First-principles data

We ran DD-PBE0 on HSE06 geometries on a Ga_Al-S_N pair in wurtzite aluminum nitride in P63mc, hexagonal (charge 0, spin 1/2, about Cs symmetry, nucleus: Al with 4 N at 1.86 to 1.91 Å, 3.31 Å from the atom with the most spin) (remark: the isotropic part lacks core polarization) and found that its ²⁷Al isotropic hyperfine coupling constant is 37.5 MHz and its ²⁷Al dipolar hyperfine coupling b (A∥ = a_iso + 2b) is 1.69 MHz.
When a F_O-Zn_Al pair in alpha-alumina (charge -1, spin 1/2, about C1 symmetry, nucleus: Al with 5 O at 1.83 to 2.00 Å, 3.27 Å from the atom with the most spin) is calculated with hybrid DFT (HSE06) (remark: this charge is never the stable one; the isotropic part lacks core polarization), the ²⁷Al isotropic hyperfine coupling constant is 400 MHz and the ²⁷Al dipolar hyperfine coupling b (A∥ = a_iso + 2b) is 17.1 MHz.